Simulation summary

Crystal  Space group  System  Method  Remark  Result
wurtzite GaN  -  fluorine interstitial defect adjacent to substitutional phosphorus on the nitrogen site (F_i–P_N), μ_tot(q = +3) = 0 μB, μ_tot(q = +2) = 1 μB, q = +3 in a metastable atomic configuration  DD-r2SCAN  it has rearranged away from the named sites; one charge is never the lowest (negative U)  (+3/+2) level relative to the valence band maximum 0.30 eV; (+3/+2) level's depth below the conduction band minimum 3.39 eV
added sulfur atom in amorphous TaN  -  in one cell, at the most stable site, with nearby atoms Ta 2.49, Ta 2.56, Ta 2.56, Ta 2.57, Ta 2.58, N 2.84, N 2.86, Ta 3.13 Å away  r²SCAN  a most stable site has a host atom moved to another place, and a lower one may have been missed; a learned potential made the glass  ν_min of the three S modes (host fixed) 234 cm^-1; median of the three sulfur vibration frequencies in the frozen-host approximation 324 cm^-1; vibrational frequency ν_max of S (highest of 3 modes, fixed host) 358 cm^-1
wurtzite AlN  P63mc  O on N's site next to interstitial H, net spin 1 μB at charge +1 and 0 μB at charge 0  HSE  one charge is never the lowest (negative U); such values missed their lab check  Franck–Condon energy EFC in final charge state +1, from the ground-state geometry of initial charge state 0 1.21 eV; Huang–Rhys factor for lattice relaxation after the charge-state change 0 → +1, evaluated in charge state +1 18; effective phonon energy ħΩ in charge state +1, along the +1/0 configuration coordinate 62 meV; Franck–Condon energy EFC in final charge state 0, from the ground-state geometry of initial charge state +1 1.58 eV; Huang–Rhys factor for lattice relaxation after the charge-state change +1 → 0, evaluated in charge state 0 20; effective phonon energy ħΩ in charge state 0, along the +1/0 configuration coordinate 74 meV
hydrogenated amorphous silicon, with 10% H (modelled as H12Si108)  -  reaction Si-H + HBr → Si-Br + H2 of one molecule with one Si-H bond, at one 1.49 Å bond picked for a low transition state, with the attacked Si bonded to H at 1.49, Si at 2.32, Si at 2.32 and Si at 2.35 Å, and the leaving H to 1 Si, in the product  r2SCAN+rVV10  a learned potential made the glass  net Bader charge of the silicon atom under attack 0.18 e; Bader charge on the Br atom of the molecule -0.64 e
β-Ga2O3  C2/m  oxygen vacancy defect adjacent to substitutional nitrogen on the oxygen site (Vac_O–N_O), O sites: CN = 4 to Ga, d_avg = 2.01 Å, and CN = 3 to Ga, d_avg = 1.87 Å, M = 1 μB (q = 0), 0 μB (q = -1), metastable at q = 0  DD-r2SCAN  one charge is never the lowest (negative U); the host also self-traps holes; such barriers missed their lab check, and real ones can be far lower  Marcus activation energy for hole capture by the defect in charge state -1 0.50 eV
amorphous InGaZnO4 (cooled at 3 K/ps)  -  In atom (bonded to 5 O; 3.64 Å from the defect) at interstitial H (charge +1; as a hydroxyl; nearest metals Zn at 2.3 Å, Zn at 2.4 Å, Zn at 2.5 Å, Ga at 2.6 Å and In at 2.9 Å)  r²SCAN  not checked against measurements; a learned potential made the glass; includes a lasting rearrangement of the glass; without the cell's charged background, about 0.2 eV higher per unit of positive charge; with the core hole its sign may differ  In 1s binding energy shift in the initial-state approximation, relative to the In mean in the pristine film 0.00 eV; initial-state chemical shift of the In 1s XPS binding energy from the same atom's defect-free value 0.00 eV
adsorbed SiH(CH3)3 on Ru(0001) with preadsorbed Cl at 5.9 atoms/nm²  -  lateral cell area: 1.02 nm²  RPBE//rev-vdW-DF2  the same calculation in rev-vdW-DF2 missed its lab check on clean surfaces  chemisorption or physisorption energy (negative if bound) 0.40 eV
CHCHCC* dissociating to C2H2* + C2* on Al/Cu-terminated η2 CuAl(001) in the b < c < a axis convention  -  -  rev-vdW-DF2  this method missed its lab check  activation barrier relative to the adsorbed reactant 1.08 eV
3C-SiC  -  substitutional tin on the carbon site (Sn_C), defect charge +3, spin moment 3 μB, phonon-electron scattering not included  r2SCAN + T-matrix and Boltzmann transport  this method missed its lab check on dopants that give free carriers; the defect's scattering is probably a little low; leaves out scattering by the defect's spin or reorientation; may not be converged in the phonon mesh  phonon thermal conductivity at 300 K and a defect density of 1 × 10¹⁷ cm⁻³ 502 W/(m K); phononic thermal conductivity at 300 K with 1 × 10¹⁸ defects per cubic centimeter 481 W/(m K); κph (T = 300 K, n_def = 1 × 10¹⁹ cm⁻³) 382 W/(m K); lattice contribution to the thermal conductivity at 300 K with 1 × 10²⁰ defects per cm³ 176 W/(m K)
polar orthorhombic HfO2  Pca2_1  substitutional titanium on the hafnium site adjacent to substitutional scandium on the hafnium site (Ti_Hf–Sc_Hf), charge 0, spin 1/2, about C1 symmetry, nucleus: Ti with 7 O at 1.98 to 2.28 Å, part of the defect, 2.03 Å from the atom with the most spin  r2SCAN on HSE06 geometries  transition-metal guests' couplings missed their lab check; a lower, rearranged state exists; much of the isotropic part may be the PAW potential's error; the electron may be partly the host's own; the orbital term is left out, and may be large; in a test radical the isotropic part was over 25% off the all-electron value  ⁴⁷Ti Fermi contact term a_iso 5.98 MHz
monoclinic ZrO2  P21/c  Co on Zr's site, charge -2, spin 3/2, about C1 symmetry, nucleus: Co with 6 O at 2.06 to 2.32 Å, part of the defect and with the most spin  PBEsol on HSE06 geometries  transition-metal guests' couplings missed their lab check; the orbital term is left out, and may be large  isotropic hyperfine coupling constant of ⁵⁹Co -145 MHz; anisotropic ⁵⁹Co hyperfine parameter b (A∥ = a + 2b) 19.0 MHz
diffusion of the substitutional Mg–V_Al complex along the [1-10]-axis Σ3 (111) symmetric tilt grain boundary of IrAl (CsCl type)  -  -  RPBE  not checked against measurements  ΔE_seg (reference: same defect in bulk IrAl, negative = segregation favored) 1.40 eV